We ran DFT-r2SCAN on missing O atom with F added, near the boundary of amorphous Al2O3 on amorphous InGaZn4O7 (d_int = 1.9 Å (in a-Al2O3, from interface #1)) (remark: one site in one model; a lower structure may be missing; not checked against measurements) and found that its binding energy (positive if bound) relative to interstitial F 3.7 Å into the amorphous Al2O3 (Fermi level at the VBM of amorphous InGaZn4O7) is 1.53 eV, its binding energy (positive if bound) relative to interstitial F 3.7 Å into the amorphous Al2O3 (Fermi level at mid-gap of amorphous InGaZn4O7) is 1.53 eV and its binding energy (positive if bound) relative to interstitial F 3.7 Å into the amorphous Al2O3 (Fermi level at the CBM of amorphous InGaZn4O7) is 1.53 eV.